{"compound": "CrW5N6", "space_group": "P3m1", "method": "r²SCAN", "electronic DOS in a window of about ±0.4 eV centered on the Fermi energy [states/eV per atom]": 0.550, "near-EF spin polarization [%]": 3.55, "largest atomic spin magnetic moment [μB]": 1.802}